1. K₅H₄Cl in R-3m: PET-MAD-S 1.6 (machine-learned potential) arithmetic mean of the Voigt and Reuss shear moduli 10.83 GPa, E_VRH 26.10 GPa, C11 27.01 GPa, C12 6.27 GPa, C13 10.20 GPa, C33 25.54 GPa
2. MgGa₂Te₄ in Aem2: PET-OMat-S (machine-learned potential) arithmetic mean of the Voigt and Reuss shear moduli 14.64 GPa, E_VRH 36.73 GPa, maximum phonon frequency at Γ (simulation cell) 254.4 cm⁻¹, ΔE relative to the I-42m configuration -4.057 meV per atom, Poisson's ratio (Hill) 0.254, longitudinal wave speed cL in a polycrystal 3.046 km s⁻¹
3. Cs₂In₂Bi₂S in I4/mmm: PET-MAD-S 1.6 (machine-learned potential) arithmetic mean of the Voigt and Reuss shear moduli 6.05 GPa, E_VRH 16.08 GPa, C11 49.68 GPa, C12 14.78 GPa, C13 6.66 GPa, C33 14.21 GPa
4. LaSr₃Pd in I4mm: DFT-HSE06 arithmetic mean of the Voigt and Reuss shear moduli 10.65 GPa, E_VRH 26.53 GPa, C11 34.44 GPa, C12 12.29 GPa, C13 9.83 GPa, C33 25.51 GPa
5. Nb₃SnTe₆ in P6₃22: MACE-MPA-0 (machine-learned potential) arithmetic mean of the Voigt and Reuss shear moduli 20.95 GPa, E_VRH 52.15 GPa, C11 83.17 GPa, C12 19.13 GPa, C13 20.06 GPa, C33 39.55 GPa
6. RuIn₃ in P4₂/mnm: SevenNet-0 (machine-learned potential) arithmetic mean of the Voigt and Reuss shear moduli 15.21 GPa, E_VRH 42.61 GPa, C11 99.82 GPa, C12 70.01 GPa, C13 60.95 GPa, C33 75.60 GPa
7. MnBr₂ (manganese bromide) in C2/m: r2SCAN+rVV10 arithmetic mean of the Voigt and Reuss shear moduli 11.76 GPa, E_VRH 30.00 GPa, largest atomic spin magnetic moment 4.593 μB, Poisson's ratio (Hill) 0.276; vs experimental value: MnBr2 (trigonal, P-3m1): ordered moment = 5 μB (for Mn, 1.35 K)
8. Sn₅GeSe₆ in C2/m: MACE-MPA-0 (machine-learned potential) arithmetic mean of the Voigt and Reuss shear moduli 20.16 GPa, E_VRH 53.09 GPa, Poisson's ratio (Hill) 0.317, longitudinal wave speed cL in a polycrystal 3.573 km s⁻¹, polycrystalline shear wave velocity 1.850 km s⁻¹, θD from the mean sound velocity 206.1 K
9. TaRh3 in P63/mmc, on the lattice of TaCo3: SevenNet-0 (machine-learned potential) arithmetic mean of the Voigt and Reuss shear moduli 79.18 GPa, E_VRH 232.7 GPa, C11 1357 GPa, C12 1209 GPa, C13 1179 GPa, C33 1563 GPa
10. Hf₃RhNi₂Al₃ in P-62m: MACE-MPA-0 (machine-learned potential) arithmetic mean of the Voigt and Reuss shear moduli 40.46 GPa, E_VRH 111.5 GPa, C11 231.6 GPa, C12 98.64 GPa, C13 149.9 GPa, C33 149.1 GPa
11. Nb4CrCuB4 in P4/m: MACE-MPA-0 (machine-learned potential) arithmetic mean of the Voigt and Reuss shear moduli 137.8 GPa, E_VRH 353.9 GPa, C11 403.7 GPa, C12 191.7 GPa, C13 210.9 GPa, C33 425.7 GPa
12. Ga2AlN2P in Imm2: DFT-PBEsol arithmetic mean of the Voigt and Reuss shear moduli 78.85 GPa, E_VRH 199.0 GPa, Poisson's ratio (Hill) 0.262, theoretical Vickers hardness (Hv, empirical model) 11.91 GPa, longitudinal wave speed cL in a polycrystal 7.319 km s⁻¹, polycrystalline shear wave velocity 4.158 km s⁻¹
13. Cs₂UO₂Br₄ (cesium uranyl bromide) in C2/m: BEEF-vdW arithmetic mean of the Voigt and Reuss shear moduli 3.78 GPa, E_VRH 10.19 GPa, Poisson's ratio (Hill) 0.346, longitudinal wave speed cL in a polycrystal 1.925 km s⁻¹, polycrystalline shear wave velocity 0.933 km s⁻¹
14. SrFeSn₂Ge in I4mm: PET-OMat-S (machine-learned potential) arithmetic mean of the Voigt and Reuss shear moduli 27.20 GPa, E_VRH 70.52 GPa, C11 104.5 GPa, C12 26.91 GPa, C13 39.81 GPa, C33 97.07 GPa
15. BeAg₂GeS₄ in I-42m: DFT-r2SCAN arithmetic mean of the Voigt and Reuss shear moduli 26.24 GPa, E_VRH 70.12 GPa, C11 86.00 GPa, C12 61.48 GPa, C13 58.06 GPa
16. Fe₆CoPt₂Rh in P4mm: SevenNet-0 (machine-learned potential) arithmetic mean of the Voigt and Reuss shear moduli 39.66 GPa, E_VRH 95.77 GPa, C11 82.18 GPa, C12 22.22 GPa, C13 48.23 GPa, C33 112.5 GPa